We ran DFT (r2SCAN) on double perovskite strontium yttrium ruthenate and found that its mean phonon frequency (Sr) is 125 cm-1, its mean phonon frequency (Y) is 206 cm-1, its mean phonon frequency (Ru) is 270 cm-1 and its mean phonon frequency (O) is 391 cm-1.